DFT results

ZnTa2O6 in P42/mnm, -0.8% uniaxial strain along [110]
functional: DFT-PBE
energy relative to the unstrained cell: 0.802 meV/atom
uniaxial stress, positive in tension: -2.451 GPa

InAl3O6 in R3, +1.6% biaxial strain in the (0001) plane
functional: MACE-MPA-0 (machine-learned potential)
energy relative to the unstrained cell: 7.173 meV/atom
mean in-plane stress, positive in tension: 7.156 GPa

SnO, two-dimensional (2D) nanosheet, ε_biax = -1.6% in plane
functional: MACE-MPA-0 (machine-learned potential)
energy relative to the unstrained cell: 1.601 meV/atom
mean in-plane stress, positive in tension: -0.450 N/m

GeSi2N4 in Cc, (001) biaxial strain, ε = -1.5%
functional: GFN1-xTB (tight binding)
energy relative to the unstrained cell: 5.439 meV/atom
mean in-plane stress, positive in tension: -5.436 GPa

MoWS3Se in Cm, -3% biaxial strain parallel to (100), zero out-of-plane strain
functional: PET-MAD-S 1.6+D3(BJ) (machine-learned potential)
energy relative to the unstrained cell: 29.61 meV/atom
mean in-plane stress, positive in tension: -8.801 GPa

SbVTe4, sheet, +3% uniaxial strain in its plane, at right angles to a shortest lattice vector, other dimensions held
functional: CHGNet 0.3.0 (machine-learned potential)
remark: doubtful: it relaxed to a cell whose proportions differ from the given one's by over 8%
energy relative to the unstrained cell: 1.286 meV/atom
uniaxial stress, positive in tension: 0.288 N/m

GeSi3C in R3m, +3.6% biaxial strain parallel to (0001), zero out-of-plane strain
functional: MACE-MPA-0 (machine-learned potential)
energy relative to the unstrained cell: 23.71 meV/atom
mean in-plane stress, positive in tension: 5.812 GPa

Sn2Ni2CuAu3 in Amm2, -2.4% strain applied along the [100] axis
functional: PET-OMat-S (machine-learned potential)
energy relative to the unstrained cell: 2.301 meV/atom
uniaxial stress, positive in tension: -1.757 GPa

Cd6Se5Te in Cm, (100) biaxial strain, ε = +1.6%
functional: DFT (LDA)
energy relative to the unstrained cell: 3.037 meV/atom
mean in-plane stress, positive in tension: 1.173 GPa

WS2, two-dimensional (2D) nanosheet, ε_biax = +1% in plane
functional: CHGNet 0.3.0 (machine-learned potential)
energy relative to the unstrained cell: 1.849 meV/atom
mean in-plane stress, positive in tension: 0.871 N/m

alpha-Co in P63/mmc, +1% strain applied along the [0001] axis
functional: MACE-MPA-0 (machine-learned potential)
energy relative to the unstrained cell: 1.153 meV/atom
uniaxial stress, positive in tension: 3.404 GPa

AgCuCl2 in P3m1, +2.4% biaxial strain in the (0001) plane
functional: PET-OMat-S (machine-learned potential)
energy relative to the unstrained cell: 2.811 meV/atom
mean in-plane stress, positive in tension: 0.821 GPa